Q: What does SevenNet-0 (machine-learned potential) give for ordered Zn0.5Cd0.5Se0.75Te0.25 [P3m1, trigonal]?
A: The incompressibility is 45 GPa.

Q: What does DFT-PBE give for VNi2Pb [Fm-3m, cubic]?
A: The cell parameter a is 6.172 angstrom, the volumetric mass density is 10.61 g/cm3 and the mean nearest-neighbour distance is 2.673 angstrom.

Q: What does DFT (LDA) give for Pb2ZrGeN4 [Cm, monoclinic] (ε_biax = -3% in the (100) plane, all other strains zero)?
A: The harmonic mean of the directional hole effective masses is 0.566 m_0, the elastic strain energy is 21.03 meV atom⁻¹ and the average of the two in-plane principal stresses (tension taken as positive) is -7.635 GPa.

Q: What does DFT-PBE give for WMoO6 [P4/mmm]?
A: The volume per atom is 14 Å³/atom.

Task: estimate the MACE-MPA-0 (machine-learned potential) result for NbHf2MoC4 [Cmm2, orthorhombic].
Answer: incompressibility 276 GPa

Q: What does DFT-PBE give for HfVSi2 [Pmmm, orthorhombic]?
A: The volumetric mass density is 7.728 g/cm3, the mean nearest-neighbour distance is 2.632 angstrom, the cell parameter a is 3.595 angstrom, the b is 3.845 angstrom, the length of lattice vector c is 4.440 angstrom and the mean bond length between the Hf site and its 12 nearest neighbours is 2.808 angstrom.

Task: estimate the EAM (force field) result for CoNiAl2 [P3m1] (remark: doubtful: it relaxed to a cell whose proportions differ from the given one's by over 8%).
Answer: volume per atom 14 Å³/atom

Task: estimate the PET-MAD-S 1.6 (machine-learned potential) result for In2CTe [R3m, rhombohedral] (biaxially strained by +1.5% in the (0001) plane).
Answer: elastic strain energy 4.294 meV atom⁻¹ and average of the two in-plane principal stresses (tension taken as positive) 1.822 GPa

Task: estimate the PBE+D3+SOC result for Mg2PI [P3m1] (remark: doubtful).
Answer: harmonic mean of the directional hole effective masses 0.456 m_0

Task: estimate the DFT-PBE result for ordered In0.5Ga1.5NAs [Pm, monoclinic].
Answer: N(E) within ~0.2 eV of E_F 0.112 states/eV per atom

Task: estimate the DFT-PBE result for Pb2ZrSnO6 [I4mm, tetragonal].
Answer: harmonic mean of the directional hole effective masses 0.672 m_0

Task: estimate the PBE+D3(BJ) result for ordered Cd0.5Hg0.5Se [P-4m2, tetragonal] (biaxially strained by +0.5% in the (001) plane).
Answer: volume per atom 29 Å³/atom

Q: What does WC give for ordered Hf0.5Zr1.5CN [Cm, monoclinic]?
A: The N(E) within ~0.2 eV of E_F is 0.248 states/eV per atom.

Task: estimate the DFT-r2SCAN result for PbCdSeTe [R3m, rhombohedral] (uniaxial [11-20] strain of -1.5%).
Answer: volume per atom 29 Å³/atom

Q: What does DFT-PBEsol give for Sr2ZrVO6 [P4/mmm, tetragonal] (biaxially strained by +3% in the (001) plane)?
A: The theoretical bandgap energy is 0.0 eV.

Task: estimate the DFT-PBE result for a 2D sheet of ordered Zn0.5Cd0.5PS3 (ε_biax = +2% in plane).
Answer: harmonic mean of the directional hole effective masses 0.753 m_0, elastic strain energy 6.170 meV atom⁻¹ and average in-plane stress σ_2D (+ tensile, − compressive) 1.555 N/m